Simulation summary

When gaseous InMe3(C2H4)⁺ (doublet, cation of: (ethylene)trimethylindium) is calculated with ωB97X-D3(BJ), the zero-point energy is 4.308 eV.

We ran ωB97X-D3(BJ) on gaseous NF2Br⁻ (doublet, in loosely held pieces, anion of: bromodifluoroamine) and found that its zero-point energy is 0.180 eV.

When gaseous SeH(OMe)⁺ (doublet, cation of: hydrido(methoxo)selenium) is calculated with ωB97X-D3(BJ), the zero-point energy is 1.363 eV, the lowest harmonic vibrational wavenumber is 35 cm^-1 and the highest ν_harm is 3209 cm^-1.

We ran ωB97X-D3(BJ) on gaseous GaMeI (name: iodo(methyl)gallium) and found that its zero-point energy is 0.981 eV, its lowest harmonic vibrational wavenumber is 77 cm^-1 and its highest ν_harm is 3180 cm^-1.

When gaseous SiCl(OMe)2 (name: chlorodimethoxosilicon) is calculated with ωB97X-D3(BJ), the zero-point energy is 2.385 eV.

When gaseous MoF4Cl2⁻ (doublet, anion of: dichlorotetrafluoromolybdenum) is calculated with ωB97X-D3(BJ), the zero-point energy is 0.300 eV, the lowest harmonic vibrational wavenumber is 91 cm^-1 and the highest ν_harm is 684 cm^-1.

We ran ωB97X-D3(BJ) on gaseous Ga(PH3) (name: (phosphine)gallium) and found that its zero-point energy is 0.692 eV, its lowest harmonic vibrational wavenumber is 155 cm^-1 and its highest ν_harm is 2486 cm^-1.

We ran ωB97X-D3(BJ) on gaseous TaO(OH)3⁺ (doublet, cation of: trihydroxooxotantalum) and found that its zero-point energy is 1.107 eV, its lowest harmonic vibrational wavenumber is 115 cm^-1 and its highest ν_harm is 3916 cm^-1.

We ran ωB97X-D3(BJ) on gaseous AlCl2(OSiMe3)⁺ (doublet, cation of: dichloro(trimethylsiloxo)aluminium) and found that its zero-point energy is 3.187 eV.

When gaseous ZrCp(NH2)3⁻ (doublet, anion of: triamido(cyclopentadienyl)zirconium) is calculated with ωB97X-D3(BJ) (remark: more diffuse functions might bind the anion more; the ion is at best metastable), the zero-point energy is 4.221 eV.

When gaseous BMe2(NH2)⁺ (doublet, cation of: aminodimethylborane) is calculated with ωB97X-D3(BJ), the zero-point energy is 2.750 eV.

When gaseous GeH2(PMe3)⁺ (doublet, cation of: dihydrido(trimethylphosphine)germanium) is calculated with ωB97X-D3(BJ), the zero-point energy is 3.544 eV.

We ran ωB97X-D3(BJ) on gaseous AlCl3(CO)⁻ (doublet, anion of: carbonyltrichloroaluminium) and found that its zero-point energy is 0.303 eV, its lowest harmonic vibrational wavenumber is 61 cm^-1 and its highest ν_harm is 1912 cm^-1.

We ran ωB97X-D3(BJ) on gaseous HfCp2(OMe)2⁺ (doublet, cation of: bis(cyclopentadienyl)dimethoxohafnium) and found that its zero-point energy is 6.864 eV.

We ran ωB97X-D3(BJ) on gaseous RhCp(thf)⁻ (quartet, in loosely held pieces, anion of: (cyclopentadienyl)(tetrahydrofuran)rhodium) (remark: a ground state's spin is unsure) and found that its zero-point energy is 5.469 eV.

We ran ωB97X-D3(BJ) on gaseous In(NCO)3⁻ (doublet, anion of: tris(isocyanato)indium) and found that its zero-point energy is 1.044 eV.

We ran ωB97X-D3(BJ) on gaseous RhCp(SMe2)⁺ (doublet, cation of: (cyclopentadienyl)(dimethyl sulfide)rhodium) and found that its zero-point energy is 4.436 eV.

We ran ωB97X-D3(BJ) on gaseous GeCl3(OEt)⁻ (doublet, anion of: trichloro(ethoxy)germane) and found that its zero-point energy is 2.007 eV.

We ran ωB97X-D3(BJ) on gaseous SnMe2Et⁻ (singlet, anion of: ethyldimethyltin) and found that its zero-point energy is 3.644 eV.

When gaseous Pd(OH)⁻ (singlet, anion of: hydroxopalladium) is calculated with ωB97X-D3(BJ), the zero-point energy is 0.308 eV.

When gaseous HfPhCl3⁻ (doublet, anion of: trichloro(phenyl)hafnium) is calculated with ωB97X-D3(BJ), the zero-point energy is 2.531 eV.

When gaseous SiF2ClBr⁺ (doublet, cation of: bromochlorodifluorosilane) is calculated with ωB97X-D3(BJ), the zero-point energy is 0.249 eV, the lowest harmonic vibrational wavenumber is 98 cm^-1 and the highest ν_harm is 1100 cm^-1.

When gaseous Si(OH)⁻ (triplet, anion of: hydroxosilicon) is calculated with ωB97X-D3(BJ), the zero-point energy is 0.332 eV.

We ran ωB97X-D3(BJ) on gaseous AuI2⁻ (singlet, anion of: gold diiodide) and found that its zero-point energy is 0.030 eV.